{"compound": "hydroxylated (101) face of α-cristobalite SiO2 with 4.9 OH nm⁻² present as single silanols", "system": "band of the Si-O stretch of O bonded to Hf and Si (mixed with the Hf-O stretch of O bonded to Hf and Si; O-C stretch of CH3 bonded to O; one mode per cell) at the reacting site before the step O-Hf(OMe)3* + H2O → O-Hf(OH)(OMe)2* + MeOH (earlier: Hf(OMe)4 monomer binds at O-H and loses OMe as MeOH), cell covering 1.6 square nanometres", "method": "rev-vdW-DF2", "remark": "not checked against measurements", "IR intensity per cell with the field normal to the surface [km/mol]": 390}